Compound	Case	Theory	Remark	Result
aminated m-HfO$_2$(001) (3.8 μ-NH$_2$ and 3.8 μ-OH per nm²)	reaction O-H* + SiMe3(NMe2) → O-SiMe3* + HNMe2 (SiMe3(NMe2) = (dimethylamino)trimethylsilane), surface cell area 1.06 nm², p = 10 Pa	transition-state theory on optB88-vdW//r2SCAN+rVV10	r2SCAN+rVV10 missed its lab check on sticking probabilities; an approximate top, which may be no true saddle; the slab has a lower form; with estimated vibrations	log10(r$_{net}$ / s⁻¹) per site at 150 °C, competing reactions neglected -17.2; log10(r$_{net}$ / s⁻¹) per site at 250 °C, competing reactions neglected -14.6; log10(r$_{net}$ / s⁻¹) per site at 350 °C, competing reactions neglected -12.7; log10(r$_{net}$ / s⁻¹) per site at 450 °C, competing reactions neglected -11.4
bare TiN(100)	reaction [C4H9S]* + CCTBA → [C4H9S]Co2(CO)5(C6H10)* + CO (CCTBA = dicobalt hexacarbonyl tert-butylacetylene) at a full inhibitor layer of butanethiol (bound by BuSH → C4H9S* + ½ H2; 5.6 per nm²), 1.78 nm² cell, gas at 10 Pa	transition-state theory on rev-vdW-DF2//r2SCAN+rVV10	not checked against measurements; from a constrained structure, not a true saddle; the reference layer relaxed to a lower form; with estimated vibrations	log10 of the reaction probability at 250 °C -65.7